Computed values

Formula  Case  Theory  Remark  E_seg,min (from a substitutional site in bulk NiSi2, negative if bound) [eV]
S substituting for Ni at the Σ11 (113)[1-10] symmetric tilt grain boundary in fluorite NiSi2  one solute atom per 0.72 nm²  RPBE  not checked against measurements; the solute relaxes over 1 Å off that site  -1.71